orthorhombic Ba2CaF6 in Immm, no. 71 by r²SCAN => rms displacement along one axis at 0 K (Ba) 0.037 Å, rms displacement along one axis at 0 K (Ca) 0.052 Å, rms displacement along one axis at 0 K (F) 0.067 Å